Relaxed structures from a DFT study of Mg on B's site next to Mg on B's site in BN (F-43m)

They can include metastable forms, forms that only their symmetry keeps from distorting, and reference structures, such as a clean host or a free molecule. Many lattices were held, and may come from another functional. Learned potentials proposed many of the starting structures, and made any amorphous part.

A supercell with the defect (106 B, 2 Mg and 108 N atoms, net moment 2 μB), relaxed in HSE06:
216
Lattice="0 10.8294 0 -10.8294 0 0 0 0 10.8294" pbc="T T T"
B -0.001 3.61 0
B -1.808 5.411 0.002
B -3.609 7.219 0
N -9.921 8.129 0.548
N -7.984 6.186 0.73
N -1.035 10.066 0.729
N -9.925 0.905 0.903
N -6.308 0.911 0.899
N -2.733 0.929 0.893
N -8.117 2.71 0.898
N -4.512 2.708 0.898
N -0.906 2.705 0.9
N -9.926 4.51 0.903
N -6.291 4.487 0.893
N -2.715 4.505 0.901
N -4.515 6.314 0.9
N -0.905 6.314 0.904
N -6.314 8.124 0.903
N -2.709 8.123 0.903
N -8.116 9.933 0.903
N -4.509 9.932 0.898
B -8.984 0.037 1.83
B -5.395 0.019 1.803
B -1.827 0.02 1.772
B -10.828 1.805 1.804
B -7.201 1.825 1.803
B -3.617 1.813 1.801
B -9.026 3.613 1.803
B -5.407 3.603 1.801
B -1.822 3.593 1.808
B -7.2 5.392 1.772
B -3.627 5.398 1.808
B -0.038 5.382 1.84
B -5.415 7.221 1.804
B -1.838 7.182 1.84
B -3.607 9.023 1.803
B -7.182 9.065 1.829
Mg -9.002 7.202 1.871
Mg -0.021 9.049 1.871
N -8.078 0.946 2.716
N -4.502 0.912 2.708
N -0.895 0.899 2.705
N -9.927 2.707 2.711
N -6.308 2.717 2.708
N -2.717 2.697 2.709
N -8.13 4.516 2.703
N -4.522 4.502 2.709
N -0.945 4.47 2.716
N -6.32 6.324 2.705
N -2.749 6.275 2.716
N -4.512 8.122 2.711
N -2.703 9.919 2.703
N -6.274 9.971 2.717
N -10.1 6.163 2.875
N -1.057 7.948 2.875
N -7.951 8.307 2.89
N -9.742 10.097 2.889
B -7.19 0.03 3.623
B -3.601 -0.001 3.608
B -9.014 1.824 3.62
B -5.406 1.814 3.61
B -1.807 1.798 3.61
B -7.22 3.619 3.608
B -3.617 3.602 3.613
B -0.013 3.595 3.621
B -9.073 5.381 3.647
B -5.421 5.412 3.61
B -1.834 5.386 3.631
B -3.625 7.207 3.621
B -5.395 9.035 3.62
B -1.838 8.976 3.647
B -10.803 0.033 3.652
B -0.087 7.133 3.686
B -7.186 7.245 3.652
B -8.975 9.075 3.681
N -6.299 0.921 4.524
N -2.705 0.899 4.513
N -8.114 2.716 4.52
N -4.513 2.707 4.516
N -0.911 2.698 4.521
N -6.321 4.515 4.513
N -2.726 4.494 4.526
N -8.127 6.321 4.519
N -4.521 6.308 4.521
N -9.927 8.122 4.529
N -4.503 9.934 4.52
N -0.898 9.922 4.519
N -9.917 0.943 4.554
N -9.936 4.47 4.556
N -0.954 6.266 4.598
N -6.276 8.132 4.554
N -2.749 8.113 4.556
N -8.066 9.983 4.588
B -9.018 0.027 5.444
B -5.404 0.007 5.419
B -7.213 1.816 5.419
B -3.609 1.803 5.414
B -0.004 1.818 5.433
B -9.028 3.599 5.432
B -5.416 3.61 5.414
B -1.815 3.6 5.422
B -7.223 5.415 5.415
B -3.62 5.405 5.422
B -0.019 5.386 5.447
B -9.027 7.218 5.419
B -5.402 7.215 5.433
B -1.833 7.2 5.447
B -7.192 9.031 5.444
B -3.62 9.02 5.432
B -0.001 9.022 5.419
B -1.805 10.826 5.415
N -8.109 0.92 6.33
N -4.508 0.907 6.319
N -0.906 0.905 6.32
N -9.927 2.706 6.333
N -6.313 2.711 6.319
N -2.713 2.703 6.32
N -8.12 4.509 6.32
N -4.517 4.507 6.32
N -0.914 4.492 6.336
N -9.93 6.31 6.324
N -6.315 6.314 6.32
N -2.727 6.306 6.336
N -8.114 8.125 6.322
N -4.513 8.122 6.333
N -0.91 8.119 6.324
N -9.924 9.935 6.322
N -6.299 9.94 6.331
N -2.71 9.929 6.32
B -7.211 0.009 7.222
B -3.611 0.002 7.217
B -0.002 0.006 7.216
B -9.024 1.811 7.222
B -5.413 1.807 7.219
B -1.809 1.806 7.218
B -7.218 3.609 7.217
B -3.613 3.606 7.22
B -0.007 3.604 7.223
B -9.025 5.409 7.215
B -5.414 5.41 7.218
B -1.816 5.404 7.224
B -7.213 7.217 7.216
B -3.616 7.213 7.223
B -0.005 7.215 7.217
B -9.02 9.029 7.216
B -5.408 9.025 7.222
B -1.811 9.024 7.215
N -9.925 0.915 8.11
N -6.312 0.907 8.122
N -2.713 0.908 8.115
N -8.117 2.703 8.116
N -4.512 2.707 8.12
N -0.907 2.712 8.117
N -9.927 4.5 8.112
N -6.311 4.506 8.115
N -2.712 4.507 8.124
N -8.114 6.31 8.11
N -4.508 6.313 8.117
N -0.911 6.309 8.114
N -9.926 8.123 8.113
N -6.304 8.123 8.11
N -2.719 8.121 8.112
N -8.113 9.936 8.111
N -4.517 9.932 8.116
N -0.909 9.935 8.11
B -9.02 0.021 9
B -5.413 0.004 9.021
B -1.814 0.01 9.008
B -7.216 1.806 9.022
B -3.612 1.807 9.021
B -0.004 1.821 9.009
B -9.023 3.596 9.009
B -5.412 3.607 9.021
B -1.809 3.609 9.023
B -7.21 5.405 9.008
B -3.611 5.41 9.023
B -0.005 5.395 9.003
B -9.016 7.212 8.998
B -5.399 7.216 9.009
B -1.824 7.214 9.003
B -7.198 9.029 9
B -3.624 9.026 9.009
B -0.008 9.033 8.998
N -8.118 0.908 9.922
N -4.515 0.908 9.92
N -0.908 0.94 9.887
N -9.926 2.708 9.922
N -6.311 2.704 9.92
N -2.712 2.712 9.921
N -8.114 4.479 9.889
N -4.508 4.508 9.921
N -0.905 4.508 9.924
N -9.922 6.282 9.877
N -6.28 6.311 9.887
N -2.711 6.314 9.924
N -8.082 8.12 9.873
N -4.512 8.123 9.922
N -0.938 8.126 9.877
N -6.312 9.931 9.922
N -2.741 9.935 9.889
N -9.929 9.967 9.873
B -0.026 7.194 10.736
B -8.999 9.05 10.724
B -7.213 0.006 10.827
B -3.619 0.007 10.817
B -0.024 0.036 10.782
B -9.022 1.807 10.827
B -5.412 1.808 10.824
B -1.811 1.816 10.818
B -7.213 3.6 10.818
B -3.611 3.609 10.826
B -9.004 5.381 10.787
B -5.404 5.408 10.818
B -7.183 7.196 10.782
B -5.412 9.027 10.827
B -1.839 9.045 10.786
